DFT results

Compound; System; Theory; Remark; Hf–N distance (attacked atom to leaving atom) [angstrom]; Interatomic distance from the attacked Hf center to the N of the reacting molecule [angstrom]; Distance of the transferred hydrogen atom from the molecule's nitrogen atom [angstrom]; Distance between the leaving N and the transferred H [angstrom]
amorphous Hf2Si2O5N2; reaction Hf-N + NH3 → Hf-NH2 + H-N of one molecule with one Hf-N bond, at one 2.06 Å bond picked for a low transition state, with the attacked Hf bonded to 3 O and 2 N, and the leaving N to 4 Hf at angles of 94°, 103° and 136° to the bond, in the product; r2SCAN+rVV10; "a learned potential made the glass; other bonds change too; the attacked bond doesn't fully break"; 2.31; 2.21; 2.98; 1.04